Calculated properties

crystal, symmetry, theory, remark, mixing energy relative to Be2Cd2STe3 and Be2Zn2STe3 in the Pmm2 structure [meV per atom]
Be2ZnCdSTe3, #5, PBE0, doubtful: it includes the strain energy of another functional's geometry, 4.847